DFT results

low-density non-crystalline InGaZnO4 (mass density 5.53 g/cm³), Zn atom (bonded to 5 O at 1.92 to 2.24 Å), melt-quench model no. 6, without defects by LAK on r²SCAN geometries (remark: such values missed their lab check; a learned potential made the glass) => ⁶⁷Zn quadrupolar coupling constant C_Q -23.9 MHz